First-principles data

DFT (PBE) run on Pb2GeSi3C3Sn3 (Cm) (remark: doubtful) finished: density of electronic states g(E) within roughly 0.4 eV on either side of the Fermi level = 0.258 states/eV per atom
DFT (PBEsol) run on alpha-cristobalite-like carbon dioxide finished: E_form = -0.96 eV/atom
mBJ run on Mg2GeSiN4 (P2_1), neutral Ge-site vacancy, 32-atom cell (remark: doubtful) finished: total magnetic moment per cell = 2 Bohr magnetons, maximum spin magnetic moment on a single atom = 0.579 Bohr magnetons
WC run on TiTaSi4 (C2/m), (1 1 0)-oriented surface, 6.9 Å film finished: work function Φ = 3.47 eV